Calculated properties

formula & symmetry & case & functional & remark & average outward movement of the atoms coordinating the defect site [Å] & largest displacement magnitude among host-lattice atoms [Å] \\
\hline
orthorhombic Cu2 Ni1 Sc3 & #65 & point defect Sc$_{Cu}^{×}$, cell size N$_{atoms}$ = 24 & r2SCAN & - & 0.149 & 0.232 \\
cubic Cu7 P1 & #225 & point defect Va$_{P}^{×}$, cell size N$_{atoms}$ = 32 & r2SCAN & - & -0.030 & 0.030 \\
monoclinic Al2 In1 N6 Sc3 & #10 & point defect Va$_{Al}^{×}$, cell size N$_{atoms}$ = 24 & r2SCAN & doubtful: the cell, or its vacuum, may be too small for this result & 0.260 & 0.737 \\
tetragonal O6 Sr1 Ta2 & #123 & point defect Va$_{Sr}^{×}$, cell size N$_{atoms}$ = 36 & r2SCAN & - & 0.070 & 0.076 \\
monoclinic Cu3 O4 Ti1 & #10 & point defect Va$_{Cu}^{×}$ (site 3 of 3), cell size N$_{atoms}$ = 32 & r2SCAN & - & 0.237 & 0.278 \\
trigonal P1 Ru1 Zr1 & #157 & point defect Va$_{P}^{×}$ (next to 6 Ru and 3 Zr), cell size N$_{atoms}$ = 27 & r2SCAN & - & -0.036 & 0.471 \\
orthorhombic S2 Sc4 Zn1 & #63 & point defect Va$_{Zn}^{×}$, cell size N$_{atoms}$ = 28 & r2SCAN & - & -0.123 & 0.295 \\
Rb2CuF5 & P4/mmm & neutral Rb vacancy, 32-atom cell & r2SCAN & - & 0.087 & 0.117 \\
tetragonal Bi3 Pd12 Pt1 & #123 & point defect Va$_{Pd}^{×}$ (site 1 of 5), cell size N$_{atoms}$ = 32 & r2SCAN & - & -0.068 & 0.107 \\
PbCd3S3Se & Cm & neutral Se vacancy (site 2 of 2), 32-atom cell & PBEsol & - & -0.174 & 1.007 \\
tetragonal Ag1 Ba2 Pt3 Sn4 & #115 & point defect Va$_{Sn}^{×}$ (site 3 of 3), cell size N$_{atoms}$ = 30 & r2SCAN & - & -0.222 & 0.956 \\
CaH2O2 & P21/c & neutral O vacancy (4-fold site), 40-atom cell & HSE06 & - & -1.164 & 1.165 \\